Simulation summary

YLuNb2O8 (space group C2) by SCAN+rVV10 => theoretical band-gap energy 4.09 eV
PbTaF6 (space group R-3, no. 148) by HSE06 => volume per atom 20.2 Å³ per atom
Bi2O2Te (bismuth oxytelluride) (space group I4/mmm, no. 139), -1.6% biaxial strain in the (001) plane by MACE-MPA-0 (machine-learned potential) => volume per atom 20.3 Å³ per atom
zinc-blende BeS (space group F-43m), +1.5% biaxial strain in the (110) plane by EV93 => theoretical lowest direct bandgap 5.598 eV
scheelite-type lead molybdenum oxide, at 6 GPa by PBEsol => theoretical lowest direct bandgap 2.356 eV
GeS2 (germanium disulphide) (space group I-42d, no. 122), at 2 GPa by r2SCAN => theoretical band-gap energy 2.71 eV; vs experimental value: GeS2 (amorphous, glass) at ambient pressure: optical gap = 3.2 eV (approximate)
Al8CoPtNi2 (space group C2/m, no. 12) by PBEsol => near-Fermi-level density of states (DOS, window half-width ≈ 0.4 eV) 0.356 states/eV per atom, maximum phonon frequency at Γ (simulation cell) 378.2 1/cm
In3GaAl2P4As2 (space group Cm, no. 8) by PBEsol => average electron effective mass 0.08 m0
CrB-type tantalum monoboride, +1.5% uniaxial strain along [001] by PBEsol => lowest Γ-point phonon frequency excluding acoustic modes (imaginary reported as negative) 168.8 1/cm
BaYAgS2Se (space group Cmcm, no. 63) by PET-OMAD-S (machine-learned potential) => formation energy from the elements -1.63 eV atom⁻¹
Ca2AlNbO6 (space group I4/m, no. 87) by LDA => theoretical band-gap energy 3.40 eV
Mg2NbIn (space group P4/mmm) by SOGGA11 (remark: without LO-TO splitting) => maximum zone-center phonon frequency (no LO-TO splitting) 274 1/cm
BaSr2ZnSi2O8 (space group P-3m1, no. 164), -1.5% biaxial strain in the (11-20) plane by TM => theoretical band-gap energy 4.74 eV
Ru3CdSiGe (space group I4/mmm, no. 139), on the lattice of Ru3ZnSiGe by r2SCAN => near-Fermi-level density of states (DOS, window half-width ≈ 0.4 eV) 0.517 states/eV per atom
ordered AlAs0.5Sb0.5 (space group P-4m2, no. 115) by LDA (VWN) => theoretical lowest direct bandgap 0.605 eV
3R-tantalum disulphide (space group R3m, no. 160), -1% biaxial strain in the (0001) plane by r²SCAN+D3(BJ) => lowest Γ-point phonon frequency excluding acoustic modes (imaginary reported as negative) 237.0 1/cm
hexagonal cadmium monosulfide by B3PW91 => theoretical band-gap energy 2.51 eV; vs experimental value: band gap = 2.41 eV (wurtzite, direct)
PbSnSeS (space group Pmm2, no. 25), +3% biaxial strain in the (100) plane by r²SCAN+rVV10+SOC => volume per atom 27.8 Å³ per atom
Fe2Pt (space group Fd-3m, no. 227) by PET-OMat-S (machine-learned potential) => lowest Γ-point phonon frequency excluding acoustic modes (imaginary reported as negative) 105.5 1/cm
In3Al2P4Sb (space group R3m, no. 160), on the lattice of In3Ga2P4Sb by r2SCAN (remark: without LO-TO splitting) => maximum zone-center phonon frequency (no LO-TO splitting) 432 1/cm
BeCd3Se4 (space group I-42m, no. 121) by PET-MAD-S 1.6 (machine-learned potential) (remark: without LO-TO splitting) => maximum zone-center phonon frequency (no LO-TO splitting) 450 1/cm
HfZrSnS6 (space group Cm, no. 8) by evGW0@PBEsol => theoretical band-gap energy 1.61 eV
Al6As5Sb (space group Pmm2) by PBEsol => polycrystalline longitudinal elastic wave velocity vl 5.561 km s⁻¹, vt (polycrystal) 3.128 km s⁻¹, Debye temperature from elastic constants 360.2 K
In2GaAlP4 (space group P3m1) by BEEF-vdW => volume per atom 23.7 Å³ per atom
NaAgZnSnS4 (space group I-4, no. 82) by mBEEF => average electron effective mass 0.26 m0
Ti4Co3Cu (space group Pmmm), +4.5% shear strain between [100] and [010] by r2SCAN (remark: doubtful) => lowest Γ-point phonon frequency excluding acoustic modes (imaginary reported as negative) 58.01 1/cm
La2FeAlO6 (space group I4/m), +3% biaxial strain in the (001) plane by r2SCAN (remark: not the ground state; doubtful: two programs disagree under PBEsol) => largest on-site spin moment 4.011 μB, E(ε) − E(0) 18.91 meV/atom
Hf5ZrO6 (space group P-6, no. 174) by SevenNet-0 (machine-learned potential) => volume per atom 12.6 Å³ per atom
Rb2KInI4 (space group P2/m, no. 10) by PBEsol => isotropic shear modulus μ (Hill approximation) 5.69 GPa, Young's modulus (Voigt–Reuss–Hill average) 14.91 GPa, maximum phonon frequency at Γ (simulation cell) 109.8 1/cm, Poisson's ratio (Voigt–Reuss–Hill average) 0.309, polycrystalline longitudinal elastic wave velocity vl 2.313 km s⁻¹, vt (polycrystal) 1.216 km s⁻¹
Li2HfI6 (space group P-31m, no. 162) by r²SCAN+D3(BJ) => orientationally averaged effective hole mass (harmonic average) 0.679 m0
Sn2ScSbS5 (space group R3m, no. 160) by r²SCAN+rVV10 => elastic constant C33 25.75 GPa, elastic constant C44 10.75 GPa, Poisson's ratio (Voigt–Reuss–Hill average) 0.268
Hf2N2O (space group I4/mmm) by r2SCAN => lowest Γ-point phonon frequency excluding acoustic modes (imaginary reported as negative) 169.9 1/cm, orientationally averaged electronic relative permittivity εr,∞ 4.940, κph(300 K) perpendicular to the c axis 31.41 W m⁻¹ K⁻¹, directionally averaged long-wavelength refractive index 2.223